Simulation summary

| compound | space group | system | functional | remark | RPBE energy of NH3 fragments coadsorbed on neighboring sites [eV] |
|---|---|---|---|---|---|
| SrZnIn3 | I4mm | (112) surface | RPBE | on the Zn side of (112), N next to Sr and Zn, H to In, Sr and Zn | 0.05 |
| Ca7Ge3O2 | Cmmm | (010) surface | RPBE | on (010), N next to Ca and Ge, H to Ge | -0.35 |